First-principles data

formula; system; method; index of refraction at 193 nm; k at 193 nm; experimental value
orthorhombic GeTe; under an applied pressure of 4 GPa; r2SCAN+rVV10; 1.712; 1.706; GeTe (distorted rock-salt, R3m) at ambient pressure: refractive index = 6 (electronic part, low-frequency (long-wavelength) limit)